Within DD-RSH-CAM, a native Rb interstitial (Rb_i) in Rb3Pr3P4S16 (P-1) (remark: further charges may be stable; 4f levels left out) is found to have a transition level above valence band (+1/0) of 3.74 eV and a transition level below conduction band (+1/0) of 0.41 eV.

Mg replacing Cu (MgCu) in Cu3NbSe2S2 (Cmm2) (4c (0.25, 0.25, 0.48)) was studied in HSE06 (remark: further charges may be stable), where its transition level above valence band (+1/0) equals 1.65 eV and its transition level below conduction band (+1/0) equals 0.67 eV.

Within r2SCAN with HSE06 band edges, F replacing O (FO) in SrLu2O4 (Pnma) (4c (0.48, 0.25, 0.28)) is found to have a transition level above valence band (+1/0) of 5.27 eV and a transition level below conduction band (+1/0) of 0.03 eV.

Within HSE06, F replacing Se (FSe) in Ag3NbSe2S2 (Cmm2) is found to have a transition level above valence band (+1/0) of 1.24 eV, a transition level below conduction band (+1/0) of 1.04 eV, a transition level above valence band (0/-1) of 2.00 eV and a transition level below conduction band (0/-1) of 0.28 eV.

Within r2SCAN+rVV10 with HSE06 band edges, a S antisite on the Cd site (SCd) in Cd4Te3S (Pmn21) (2a site at (0, 0.83, 0.46)) (remark: further charges may be stable) is found to have a transition level above valence band (+1/0) of 0.28 eV, a transition level below conduction band (+1/0) of 1.36 eV, a transition level above valence band (0/-2) of 1.11 eV and a transition level below conduction band (0/-2) of 0.53 eV.

Sn on Zn's site in Zn2Sn2As3P (C2) was studied in HSE06, where its transition level above valence band (+2/+1) equals 0.95 eV, its transition level below conduction band (+2/+1) equals 0.02 eV, its transition level above valence band (+1/0) equals 0.97 eV and its transition level below conduction band (+1/0) equals 0.00 eV.

Within r2SCAN, the C-Ca pair (CN–CaGa) in wurtzite GaN (remark: C_N–Ca_Ga(+4) may not be converged) is found to have a transition level above valence band (+4/+2) of 0.07 eV.

Interstitial H in ceria (CeO2) (Fm-3m) was studied in r2SCAN with HSE06 band edges, where its transition level above valence band (+1/0) equals 3.00 eV and its transition level below conduction band (+1/0) equals 0.51 eV.